We ran r2SCAN+rVV10//rev-vdW-DF2 on the surface reaction HI* + F* → HF* + I* on the Ru(0001) surface (remark: the same calculation in rev-vdW-DF2 missed its lab check; a lower minimum lies just before the saddle; the top lies below the separated reactants or products) and found that its activation barrier from reactants adsorbed at infinite separation is -0.20 eV.

When the reaction CH3C(CH)N* + O* → CH2C(CH)N* + OH* on Mo(111) is calculated with RPBE//rev-vdW-DF2, the activation barrier from reactants adsorbed at infinite separation is 1.12 eV.

We ran RPBE//rev-vdW-DF2 on Ir(CH₂CHCH₂)₃* + O* -> Ir(CH₂CHCH₂)₂(CH₂CHCH)* + OH* on Ir (211) and found that its activation barrier from reactants adsorbed at infinite separation is 2.28 eV.

When cyclo[CH₂CH₂CHCHCH₂CHCHCH](ads) + O(ads) → cyclo[CH₂CHCHCHCH₂CHCHCH](ads) + OH(ads) on Rh(111) is calculated with r2SCAN+rVV10//rev-vdW-DF2 (remark: the same calculation in rev-vdW-DF2 missed its lab check; a lower path, on which other bonds change too, may exist; the slab's lower magnetic state isn't used), the activation barrier from reactants adsorbed at infinite separation is 1.26 eV.